DFT results

When Pt15Sn14S18 [R3] is calculated with DFT (r2SCAN), the volume is 19.8 Å³ per atom.
When Sc3RhO6 [R-3] is calculated with DFT (r2SCAN), the density is 4.77 g/cm³, the energy above competing phases is 5 meV/atom and the cohesive energy is 6.57 eV/atom.
When Ag2Zn2ThSiO4(AsO4)2 [C2/c] is calculated with DFT (r2SCAN), the volume is 12.7 Å³ per atom.
We ran hybrid DFT (HSE06) on Mg3As2I12 [P-3] and found that its theoretical band gap is 3.23 eV.
We ran the Bethe-Salpeter equation (on r2SCAN's bands) on C14H24 [C2/m] and found that its binding energy of the lowest singlet exciton by the Bethe-Salpeter equation is 0.996 eV, its separation of the lowest singlet from the first that isn't dark is 68 meV and its height of the lowest singlet exciton above the lowest triplet is 2351.9 meV.
We ran hybrid DFT (HSE06) on LaCeCuO4 [P3m1] (temperature: 300, grain: 50) and found that its lattice thermal conductivity in its best direction at 300 K by the Boltzmann equation in HSE06 is 5.43 W/(m K), its mean lattice thermal conductivity with one isotope of each element at 300 K by the Boltzmann equation in HSE06 is 5.33 W/(m K), its share of the heat-carrying phonons' scattering that is by four-phonon collisions at 300 K by the Boltzmann equation in HSE06 is 5.5 %, its free path beyond which half of the heat is carried at 300 K by the Boltzmann equation in HSE06 is 45.0 nm, its lattice thermal conductivity along a at 300 K by the Boltzmann equation in HSE06 is 5.43 W/(m K) and its lattice thermal conductivity along b at 300 K by the Boltzmann equation in HSE06 is 5.43 W/(m K).
We ran r2SCAN with spin-orbit coupling on Pb3BiAuS5 [Cm] and found that its spin splitting at the conduction edge in r2SCAN is 242 meV, its share of Rashba's pattern in the conduction edge's spins in r2SCAN is 51 %, its share of the conduction edge's spins on one axis in r2SCAN is 100 %, its overall share of the conduction edge's spins on one axis in r2SCAN is 92 % and its valley splitting of the valence edge in r2SCAN is 0.000 meV.
When LaAl4Sb5 [P3m1] (gap: HSE06, wavelength: 365, period: 100, width: 30, height: 150) is calculated with Meep, on r2SCAN, the wire-grid extinction ratio at 365 nm is 37.8 dB and the wire-grid transmittance at 365 nm is 58 %.